1. RbLaO2 [P63/mmc], in the unit cell of KLaO2: DFT-HSE06 theoretical min. direct gap 5.021 eV
2. Na2ScMnSe4 [P2/m]: DFT-PBEsol mean atomic volume 22 Å³ per atom
3. CsK2InCl6 [R3], biaxial ε_∥ = -2%, (0001) plane: DFT (LDA) mean atomic volume 31 Å³ per atom
4. ordered InP0.75Sb0.25 [Amm2], biaxial ε_∥ = -0.75%, (100) plane: DFT-PBEsol lowest ω_opt(Γ) (< 0 if imaginary) 30.96 1/cm
5. ordered Hg0.75Zn0.25S0.25Te0.75 [R3m], biaxial ε_∥ = +2.4%, (11-20) plane: Stillinger-Weber (force field) (remark: without LO-TO splitting) top zone-centre optical mode 371 1/cm
6. Rb2AgNbO4 [I-4]: r²SCAN+D3(BJ)-ATM mean atomic volume 19 Å³ per atom
7. Co2VSi3 [P-4m2]: r²SCAN+rVV10 electronic density of states near the Fermi level (within about 0.4 eV) 0.430 states/eV per atom
8. HfVSe4 [P2/m]: HSE06+D3(BJ) (remark: without LO-TO splitting) top zone-centre optical mode 277 1/cm
9. A15 V3Ge, ε_[001] = -1.5%, uniaxial: DFT-HSE06 lowest ω_opt(Γ) (< 0 if imaginary) 111.9 1/cm
10. KMgCdInSe2S2 [C2]: DFT-PBEsol average ε_∞ 5.421, isotropically averaged refractive index n(λ → ∞) 2.328
11. Ti3Cu4 [I4/mmm], +2% biaxial strain in the (001) plane, other dimensions held: PET-OMat-S (machine-learned potential) strain energy per atom 9.651 meV per atom, ⟨σ_∥⟩ (tension positive) 5.270 GPa
12. Sn2Zn3Te5 [I-4m2]: r²SCAN+D3(BJ) hole conductivity effective mass (directional harmonic mean) 0.343 mₑ
13. Y2ZrC3 [I4/mmm]: BEEF-vdW electronic density of states near the Fermi level (within about 0.2 eV) 0.626 states/eV per atom
14. calcium metaniobate (CaNb2O6) [C2/m], in the unit cell of CaV2O6: DFT-PBEsol mean nearest-neighbour distance 1.869 angstrom, mean Nb-site bond distance (CN = 5) 1.929 angstrom
15. ZnRh2In [Fm-3m]: MACE-MPA-0 (machine-learned potential) mean atomic volume 15 Å³ per atom
16. TiAu3 [Pm-3m]: MS1 (remark: doubtful: it includes the strain energy of another functional's geometry) enthalpy of formation -0.3 eV/atom
17. Ga3BAs4 [R3m], in the unit cell of Ga3BP4: DFT-r2SCAN mean nearest-neighbour distance 2.222 angstrom, As-site bond distance averaged over the first neighbor shell 2.269 angstrom
18. Ba4AsSbBr2 [P2/m]: DFT-PBEsol elastic Debye temperature θ_D 167.5 K
19. NbCu2Al3 [P4/mmm]: r²SCAN+SOC electronic density of states near the Fermi level (within about 0.2 eV) 0.349 states/eV per atom
20. 1T-Li2NiO2: EV93 maximum atom-resolved spin moment 1.566 μ_B
21. ordered In0.25Ga0.75Sb0.5As0.5 [R3m]: DFT-HSE06 mean atomic volume 27 Å³ per atom
22. aluminum niobate (AlNbO4) [Cmmm], ε_[100] = +1.5%, uniaxial: SCAN mean atomic volume 10 Å³ per atom
23. CdZn4S3Te2 [R3m]: HISS bulk modulus 63 GPa
24. ordered Zn0.5Hg0.5Te [P3m1], biaxial ε_∥ = +1.5%, (11-20) plane: r²SCAN+SOC theoretical band-gap energy 0.0 eV